Calculated properties

Calculations on a film with its surfaces parallel to the (101) planes of Ti<sub>2</sub>WSi<sub>2</sub> (ca. 11 Å thick, in the ordered crystal's own setting, outermost Ti sites occupied by Nb) with PBEsol yield a mean distance to the nearest neighbour of 2.458 Å, a height between the outermost atoms of 10.02 Å and a distance from a replaced site to the nearest atom of the rest of the film of 2.456 Å.
Calculations on GaAl<sub>2</sub>P<sub>3</sub>(1 1 0) [C222<sub>1</sub>, no. 20] (15.5 Å slab) with HSE06 yield a mean distance to the nearest neighbour of 2.329 Å, a distance between the film's outermost nuclei of 14.75 Å and a shortest distance between two atoms of 2.280 Å.
With r2SCAN, we obtain for the (010) surface of W3B [Cmcm] (4.6 Å film) a mean distance to the nearest neighbour of 2.308 Å, a distance between the film's outermost nuclei of 3.234 Å and a shortest distance between two atoms of 2.255 Å.
Calculations on the (001) surface of NbSn [Cmcm] (11.1 Å film) with r2SCAN yield a mean distance to the nearest neighbour of 2.756 Å, a distance between the film's outermost nuclei of 8.962 Å and a shortest distance between two atoms of 2.712 Å.
Calculations on a film with its surfaces parallel to the (001) planes of MgIn<sub>8</sub> (~10 Å thick, outermost In replaced by Ga) with PBEsol yield a mean distance to the nearest neighbour of 3.019 Å, a height between the outermost atoms of 7.034 Å and a distance from a replaced site to the nearest atom of the rest of the film of 3.107 Å.
With PBEsol, we obtain for Rh<sub>2</sub>Ni(10-10) [P-3m1, no. 164] (9.1 Å slab) a mean distance to the nearest neighbour of 2.500 Å, a distance between the film's outermost nuclei of 8.216 Å and a shortest distance between two atoms of 2.342 Å.
Calculations on CoPd<sub>5</sub>(1 0 0) [Cmmm, no. 65] (3.8 Å slab) with PBEsol yield a mean distance to the nearest neighbour of 2.519 Å, a distance between the film's outermost nuclei of 2.618 Å and a shortest distance between two atoms of 2.478 Å.
With r2SCAN, we obtain for lead monoselenide(10-10) [P6<sub>3</sub>/mmc, no. 194] (7.3 Å slab) a mean distance to the nearest neighbour of 2.885 Å, a distance between the film's outermost nuclei of 5.968 Å and a shortest distance between two atoms of 2.853 Å.
With r2SCAN, we obtain for Sc<sub>2</sub>ZnGa(1 1 0) [Fm-3m, no. 225] (4.7 Å slab) a mean distance to the nearest neighbour of 2.865 Å, a distance between the film's outermost nuclei of 2.695 Å and a shortest distance between two atoms of 2.861 Å.
With r2SCAN, we obtain for Y<sub>5</sub>Cu<sub>4</sub>Ga(1 1 0) [P4/mmm, no. 123] (4.9 Å slab) a mean distance to the nearest neighbour of 2.763 Å, a distance between the film's outermost nuclei of 2.764 Å and a shortest distance between two atoms of 2.717 Å.
Calculations on the (001) surface of Zr2Nb2C3 [C2/m] (5.3 Å film) with r2SCAN yield a mean distance to the nearest neighbour of 2.158 Å, a distance between the film's outermost nuclei of 3.572 Å and a shortest distance between two atoms of 2.065 Å.
Calculations on Sc<sub>2</sub>AuGa<sub>3</sub>(11-20) [P3m1, no. 156] (8.6 Å slab) with r2SCAN yield a mean distance to the nearest neighbour of 2.653 Å, a distance between the film's outermost nuclei of 6.885 Å and a shortest distance between two atoms of 2.527 Å.
With HSE06+D3, we obtain for an atomically thin sheet of ZrGeSeTe<sub>3</sub> [Cmc2<sub>1</sub>, no. 36] (layer count 2) a mean distance to the nearest neighbour of 2.628 Å, a height between the outermost atoms of 16.29 Å and a mean spacing of the layers of 8.677 Å.
With PBEsol, we obtain for the (101) surface of Mn3Co7 [P4/mmm] (4.8 Å film) (remark: not the ground state; doubtful) a mean distance to the nearest neighbour of 2.327 Å, a distance between the film's outermost nuclei of 4.233 Å and a shortest distance between two atoms of 2.245 Å.
With HSE06, we obtain for the (110) surface of HgF2 [Fm-3m] (21.5 Å film) a mean distance to the nearest neighbour of 2.386 Å, a distance between the film's outermost nuclei of 19.72 Å and a shortest distance between two atoms of 2.344 Å.
Calculations on MnZn<sub>2</sub>N<sub>3</sub>(1 0 0) [Cmc2<sub>1</sub>, no. 36] (9.4 Å slab) with PBEsol (remark: not the ground state) yield a mean distance to the nearest neighbour of 1.814 Å, a distance between the film's outermost nuclei of 7.625 Å and a shortest distance between two atoms of 1.709 Å.